Computed values

InGaZnO4 (amorphous), In atom (bonded to 4 O at 2.06 to 2.10 Å), defect-free, quenched sample 7
functional: LAK on r2SCAN geometries
remark: such values missed their lab check, which had only other elements; a learned potential made the glass; the sign means little, as η is near 1
nuclear quadrupole interaction constant C_Q(¹¹⁵In): 176 MHz